## LiSiB6 (Cmce)
r²SCAN results
formation enthalpy: -0.23 eV/atom

## ScGaO3 (P63/mmc), (10-11) surface
r²SCAN results
specific surface energy: 1.50 J m⁻²

## Ac2CoHfO6 (P21/c), neutral O vacancy (VO)
r2SCAN+U results
total magnetic moment change ΔM upon vacancy formation: 0.00 μ_B

## SnV2O7 (Pa-3)
r2SCAN+U+rVV10 results
mean atomic volume: 16.6 Å^3/atom

## ThTeS (Pnma), (001) facet
r²SCAN results
specific surface energy: 0.63 J m⁻²

## OsRh31Ge16 (Pm)
r²SCAN results
shear modulus μ: 79 GPa
Young's modulus: 212 GPa

## Sc4Hf5Ge8Se24 (Cm)
r2SCAN+D4 results
energy per unit area required to peel a layer from the bulk: 32.4 meV Å⁻²
E_exf (no vdW term): 20.5 meV Å⁻²

## Sr3Cd2As2S2 (R-3m)
r2SCAN+rVV10 results
formation enthalpy: -1.53 eV/atom

## SrLaGaSnO6 (P21)
r²SCAN results
net spin moment: 0.00 μ_B/atom

## La2Pt2O7 (Fd-3m)
PBEsol results
mean atomic volume: 13.1 Å^3/atom

## NiTi11O24 (Immm)
r2SCAN+U results
mean atomic volume: 10.3 Å^3/atom

## Ca2Hf3ZrC4O2 (Pmma)
r²SCAN results
shear modulus μ: 141 GPa
Young's modulus: 336 GPa